Q: What does DFT-r2SCAN give for Ga4N6ScY (Cm) (+1.6% equibiaxial strain in (100))?
A: The volume is 13.0 Å³ per atom.

Q: What does DFT-PBEsol give for HfSi4Ti2Zr (Pm)?
A: The energy of formation is -0.87 eV per atom.

Task: estimate the PET-OMat-S (machine-learned potential) result for AgLuS2 (I41/amd) (+1.6% equibiaxial strain in (100)).
Answer: volume 21.8 Å³ per atom

Task: estimate the SevenNet-l3i5 (machine-learned potential) result for RuIrCo (P3m1) (-1.5% biaxial strain in the (0001) plane).
Answer: volume 13.1 Å³ per atom

Q: What does PET-OMAD-S (machine-learned potential) give for GeN2OSi (Cm)?
A: The volume is 12.8 Å³ per atom.

Q: What does SCAN give for a nanosheet of GeO4Sn3 (remark: doubtful)?
A: The ionization potential is 5.57 eV.

Q: What does DFT-PBE give for Ag2GaInTe4 (Ama2) (-2% equibiaxial strain in (001))?
A: The volume is 33.2 Å³ per atom.

Q: What does PBE+D3(BJ) give for W2Mo2S5Se3 (P3m1) (+3% biaxial strain in the (0001) plane)?
A: The strain normal to the (0001) plane is -1.067 %.

Q: What does DFT-PBEsol give for AlGaIn2Sb4 (Cm)?
A: The lattice constant a is 14.87 Å, the lattice constant b is 4.482 Å, the lattice constant c is 7.743 Å, the density is 5.316 g/cm³, the mean distance to the nearest neighbour is 2.699 Å and the β of the conventional cell is 100.1 °.

Task: estimate the DFT-PBE result for BaO6Pb2Sr (P4/mmm) (remark: doubtful).
Answer: density of states within about 0.2 eV of the Fermi level 0.100 states/eV per atom

Q: What does EAM (force field) give for Mo4Ta3Ti (Cmm2) (+1% biaxial strain in (010), no Poisson relaxation)?
A: The energy relative to the unstrained cell is 4.783 meV/atom and the mean in-plane stress, positive in tension is 4.487 GPa.

Q: What does rVV10 give for Cl2N2Pb2Si (C2/m)?
A: The mean electron mass is 0.54 electron masses.